Simulation summary

| Compound | Space group | System | Functional | Result | experiment |
|---|---|---|---|---|---|
| orthorhombic InOBr | Pmmn | +1.5% uniaxial deformation along [010] | PET-OMat-S+D3(BJ) (machine-learned potential) | average volume per atom 21.7 Å³/atom | - |
| A-type Y₂O₃ | P3̄m1 | - | PBE0 | calculated E_gap 6.55 eV | Y2O3 (Ia-3): band gap 5.6 eV (approximate value) |